DFT results

SiO2(101) (α-cristobalite, 4.9 single silanols/nm²), band of the C-C stretch of CH3 bonded to C (the lower in wavenumber of 2 such; 3 modes per cell) at the reacting site after the step O-H* + Hf(OiPr)4 → O-Hf(OiPr)3* + iPrOH, cell covering 1.6 square nanometres by rev-vdW-DF2 (remark: not checked against measurements; the product may have lower forms) => out-of-plane IR intensity per cell 46 km/mol
OH–Si(111) with one OH on every atop site, band of the torsion of OH bonded to Si (2 modes per cell) at the reacting site after the step O-H* + HfCl4 → O-HfCl3* + HCl, cell covering 1.2 square nanometres by rev-vdW-DF2 (remark: not checked against measurements; an idealized termination; the product may have lower forms) => out-of-plane IR intensity per cell 0.1 km/mol